DFT results

RbGe<sub>2</sub>Br<sub>5</sub> (Cmcm); r2SCAN+rVV10; first-neighbor distance r(Ge–Br) 2.59 Å; first-neighbor distance r(Rb–Br) 3.44 Å
HfTiSnC (P-6m2); HSE06 hybrid DFT; calculated energy band gap 0.0 eV
BaMg2Ir2 (I4/mmm); r2SCAN meta-GGA; Fermi-level DOS including spin-orbit effects 0.20 per eV per atom
ytterbium silver germanide YbAgGe (P-62m); r2SCAN meta-GGA; wavelength of the dip in R(λ) 740 nm; reflectivity at the dip 37 %
Ta<sub>2</sub>NbSe<sub>2</sub>S<sub>4</sub> (Cm); r2SCAN+rVV10; bulk modulus B<sub>0</sub> 49 GPa
LiFe<sub>2</sub>I<sub>2</sub>Br<sub>6</sub> (P-1); r2SCAN+U+rVV10; valence-band separation E<sub>v1</sub> − E<sub>v2</sub> within the VBM spin channel 0.25 eV
Fe<sub>3</sub>TiV<sub>2</sub>(PO<sub>4</sub>)<sub>6</sub> (P1); r2SCAN+U; elastic modulus c<sub>24</sub> -12.5 GPa; elastic modulus c<sub>25</sub> 1.2 GPa; elastic modulus c<sub>26</sub> -20.4 GPa; elastic modulus c<sub>34</sub> -12.0 GPa; elastic modulus c<sub>35</sub> -19.6 GPa; elastic modulus c<sub>36</sub> -3.3 GPa
C<sub>10</sub>H<sub>8</sub>Br<sub>2</sub>CdCl<sub>2</sub>N<sub>2</sub> (P2<sub>1</sub>/c); r2SCAN+rVV10; magnitude of e²qQ/h at the Cl site 70.6 MHz; highest nuclear quadrupole resonance frequency of chlorine 35.4 MHz
LaMgNi<sub>2</sub> intermetallic (Pnma); r2SCAN meta-GGA; real part of the dielectric constant at a wavelength of 633 nm -3.3; optical dielectric constant (imaginary part, 633 nm) 22
hafnium molybdenum silicide HfMoSi (Pnma); r2SCAN meta-GGA; volume-specific absorption cross-section σ<sub>abs</sub>/V of a small sphere in H₂O (400–700 nm) 11 μm²/μm³; volume-specific absorption cross-section σ<sub>abs</sub>/V of a small sphere in H₂O (700–1350 nm) 4.9 μm²/μm³
Sc5Sb2 (Cmcm); r2SCAN meta-GGA; DOS at E<sub>F</sub> 0.89 per eV per atom
rubidium silver hydride RbAgH<sub>2</sub> (I-42d); r2SCAN meta-GGA; electron effective mass for density of states calculations 1.3 m₀; CB effective density of states at 300 K 3.5e+19 cm⁻³; energy separation to the next conduction band 0.45 eV; hole mass 0.73 m₀; valence-band density-of-states effective mass 0.85 m₀; valence-band effective DOS at 300 K 2e+19 cm⁻³
Ca2IrCuGa (Imm2); r2SCAN meta-GGA; ρλ product along the least favorable axis 28.7 ×10⁻¹⁶ Ω m²
zirconium tantalum carbide ZrTa<sub>5</sub>C<sub>5</sub> (C2/m); r2SCAN meta-GGA; first-neighbor distance r(Ta–C) 2.13 Å; first-neighbor distance r(Zr–C) 2.26 Å
fluorite-type MnF<sub>2</sub>; r2SCAN+SOC; MAE/V 0.20 MJ/m³; magnetocrystalline anisotropy (MCA) 0.043 meV per magnetic atom
Mo<sub>2</sub>Rh<sub>9</sub>Cu intermetallic (P4/mmm); r2SCAN meta-GGA; magnitude of e²qQ/h at the Cu site 6.25 MHz; highest nuclear quadrupole resonance frequency of copper 3.13 MHz
La<sub>8</sub>Ir<sub>3</sub>PdAu<sub>4</sub> intermetallic (R-3m); r2SCAN meta-GGA; perceptual lightness L* 77; a* value 15; b* (CIELAB color) 19; CIELAB chroma 24
Ca<sub>2</sub>AgGa<sub>6</sub> intermetallic (C2/m); r2SCAN meta-GGA; Ga–Ga nearest-neighbor distance 2.62 Å; first-neighbor distance r(Ag–Ga) 2.65 Å; first-neighbor distance r(Ca–Ga) 3.10 Å
C<sub>12</sub>H<sub>10</sub>Cl<sub>2</sub>N<sub>2</sub>S<sub>2</sub> (P2<sub>1</sub>/c); r2SCAN+rVV10; average net Bader charge per C atom 0.14 e; average net Bader charge per H atom 0.06 e; average net Bader charge per N atom -1.25 e; average net Bader charge per S atom 0.32 e; average net Bader charge per Cl atom -0.20 e
Na3Ag3W2O6F6 (R-3); GW (G0W0@r2SCAN); calculated min. direct gap 4.67 eV; Z<sub>VBM</sub> 0.75; Z<sub>CBM</sub> 0.81; calculated band gap including spin-orbit coupling 4.32 eV; calculated smallest direct gap including spin–orbit coupling (SOC) 4.57 eV
Al<sub>2</sub>SbTe<sub>4</sub> (P4/nnc); r2SCAN+rVV10; enthalpy of formation -0.4 eV/atom
Y2MgRu2 (P4/mbm); r2SCAN meta-GGA; reflectance at a wavelength of 450 nm 57 %; reflectance at a wavelength of 550 nm 58 %; reflectance at a wavelength of 633 nm 58 %; reflectance at a wavelength of 650 nm 58 %
Cu<sub>5</sub>ZnGa<sub>2</sub> intermetallic (I4/mmm); r2SCAN meta-GGA; average net Bader charge per Cu atom -0.11 e; average net Bader charge per Zn atom 0.18 e; average net Bader charge per Ga atom 0.18 e
tantalum molybdenum selenide Ta<sub>4</sub>MoSe<sub>10</sub> (R3m); r2SCAN+rVV10; plasma frequency ω<sub>p</sub> 1.99 eV; RMS Fermi velocity 2.96 ×10⁵ m/s; ρ·λ 38.3 ×10⁻¹⁶ Ω m²; plasma frequency along the direction where it is lowest 0.20 eV; max. plasma freq. 2.43 eV; product of resistivity and electron mean free path along the most favourable axis 25.6 ×10⁻¹⁶ Ω m²
LaMgPd2Si2 (P-3m1); r2SCAN meta-GGA; bulk modulus B<sub>0</sub> 108 GPa
MgAu5Zn (P4/mmm); r2SCAN meta-GGA; elastic modulus c<sub>11</sub> 145 GPa; elastic modulus c<sub>12</sub> 104 GPa; elastic modulus c<sub>13</sub> 111 GPa; elastic modulus c<sub>33</sub> 139 GPa; elastic modulus c<sub>44</sub> 31.4 GPa; elastic modulus c<sub>66</sub> 7.4 GPa
cesium chromium plutonium oxide Cs<sub>2</sub>CrPu<sub>3</sub>O<sub>12</sub> (R-3m); r2SCAN meta-GGA; valence-band effective DOS at 300 K 1.3e+20 cm⁻³; valence-band separation E<sub>v1</sub> − E<sub>v2</sub> within the VBM spin channel 0.05 eV; magnitude of the VBM offset between spin channels 0.82 eV
calcium rhodium iridium nitride Ca<sub>2</sub>RhIrN<sub>2</sub> (Pmmm); r2SCAN meta-GGA; imaginary part of the interband dielectric function at 0.5 eV 34; imaginary part of the interband dielectric function at 0.75 eV 24; imaginary part of the interband dielectric function at 1 eV 18; imaginary part of the interband dielectric function at 1.25 eV 13; imaginary part of the interband dielectric function at 1.5 eV 7.9; imaginary part of the interband dielectric function at 2 eV 5.0
gadolinium silver oxide GdAg<sub>2</sub>O<sub>4</sub> (C2/c); r2SCAN shifted to the HSE06 gap; index of refraction at 64° to the a-axis for a wavelength of 589 nm 2.06; refractive index at 589 nm at 20° to the c axis 2.52; refractive index along the b axis at 589 nm 2.96
rubidium yttrium neptunium telluride Rb<sub>3</sub>YNp<sub>2</sub>Te<sub>6</sub> (C2/m); r2SCAN+rVV10 shifted to the HSE06 gap; calculated absorption onset energy minus bandgap 0.21 eV; energy at which direct absorption first reaches 10 per micrometre 2.22 eV; theoretical maximum power conversion efficiency of a 0.5 μm thick solar cell from direct absorption 20.3 %
CsTc(PO4)2 (R-3); r2SCAN meta-GGA; per-atom electron population of the occupied Cs(5p) states 6.0; centre of gravity of the occupied Cs 5p states with respect to the Fermi energy -6.21 eV; per-atom electron population of the occupied Tc(4d) states 4.5; centre of gravity of the occupied Tc 4d states with respect to the Fermi energy -4.36 eV; per-atom electron population of the occupied P(3p) states 1.1; centre of gravity of the occupied P 3p states with respect to the Fermi energy -5.89 eV
La3Pt2ZnIn3 (P-62m); r2SCAN meta-GGA; width of the photon-energy range with hyperbolic dispersion 0.00 eV; average interband ε₂ between 800 and 2500 nm 42